| Formula | System | Method | Remark | Segregation energy from the same defect in bulk TiSi2 (negative if bound) [eV] |
|---|---|---|---|---|
| diffusion of the interstitial N along the coincidence interface of C54 TiSi2(001) with two sheets of graphene | matched at 1:4 surface cells, rotated by 0.1°, graphene strained by -2.8% and -3.4%, with a the shortest axis and c the longest | r2SCAN+rVV10 | the same calculation in r2SCAN missed its lab check; an idealized interface | -1.93 |
| diffusion of the pair of substitutional P and a vacancy on Si sites along the (011) twin boundary in C54 TiSi2 | lattice parameters labelled so that a < b < c | PBEsol | not checked against measurements | -0.44 |
| diffusion of the interstitial O along the coherent interface of C54 TiSi2(001) with O-terminated α-quartz SiO2(0001) | 0.1° twist, 1:1 matching of 2D unit cells, -2.9% and -3.4% strain on the SiO2 side, axes a, b, c in order of increasing length | RPBE | the same calculation in r2SCAN missed its lab check; an idealized interface | -2.73 |